First-principles data

O8Te2Zr (space group P-3m1) by GGA-PBE (remark: doubtful) → mh* (harmonic average over directions) 3.216 m0
CdO2Zn (space group Cmmm) by HSE06 → calculated smallest direct gap 1.566 eV
Au3Pt4 (space group R3m), +1% [0001] uniaxial strain by GGA-PBE → electronic DOS in a window of about ±0.2 eV centered on the Fermi energy 0.906 states/eV per atom
O6Sr2TiZr (space group P4mm) by MACE-MPA-0 (machine-learned potential) → volume 13.8 Å3/atom
2H-WSSe (space group P63mc), +2% biaxial strain in the (0001) plane, other dimensions held by optB88-vdW → mh* (harmonic average over directions) 0.744 m0, E_strain 11.67 meV atom⁻¹, average of the two in-plane principal stresses (tension taken as positive) 4.684 GPa
MnB2 (space group P6/mmm), +1.6% biaxial strain in the (0001) plane, other dimensions held by GGA-PBEsol → total magnetic moment per atom 0.00 Bohr magnetons per atom; vs observed: unstrained MnB2 (AlB2 type, P6/mmm): saturation moment per atom 0.0833 μB (bulk magnetic measurements)
SrFePt (space group Imma), +2.4% uniaxial strain along [100] by GGA-PBE → electronic DOS in a window of about ±0.2 eV centered on the Fermi energy 0.796 states/eV per atom, spin polarization P close to the Fermi level -54.37 %, maximum local spin moment 2.680 Bohr magnetons
CdGe4Ni3Se8 (space group Pm) by GGA-PBE → electronic DOS in a window of about ±0.4 eV centered on the Fermi energy 0.559 states/eV per atom